Simulation summary

Hf2ZnCd in P4/mmm was studied in HSE (remark: doubtful: it includes the strain energy of another functional's geometry), where its formation enthalpy equals -0.05 eV/atom.

Al₄As₃Bi in #215 was studied in HSE (remark: doubtful: it includes the strain energy of another functional's geometry), where its formation enthalpy equals -0.44 eV/atom.

Within GGA-PBEsol, AgZn₂GaO₄ in #121 is found to have a formation enthalpy of -1.29 eV/atom.

Within LDA, barium thioaluminate in #97 is found to have a formation enthalpy of -1.60 eV/atom.

Within SevenNet-l3i5 (machine-learned potential), La₆BiAsO₁₂ in #148 is found to have a formation enthalpy of -2.85 eV/atom.

Within r²SCAN, CaAgGa₂Si in #44 is found to have a formation enthalpy of -0.35 eV/atom.

BaSr2SnC in P4/mmm was studied in r²SCAN-L, where its formation enthalpy equals -0.10 eV/atom.

Ag₂La₂ON₃ in #6 was studied in r²SCAN, where its formation enthalpy equals -0.64 eV/atom.

CaZrGe₂O₇ in #5 was studied in MACE-MPA-0 (machine-learned potential), where its formation enthalpy equals -2.61 eV/atom.

WTa₂S₂Se₄ in #8 was studied in GGA-PBEsol (remark: doubtful: it includes the strain energy of another functional's geometry), where its formation enthalpy equals -0.88 eV/atom.

CaIr₂B₂ in #70 was studied in GGA-PBEsol, where its formation enthalpy equals -0.66 eV/atom.

CdHg4Te5 in R3m was studied in PET-MAD-S 1.6 (machine-learned potential), where its formation enthalpy equals -0.29 eV/atom.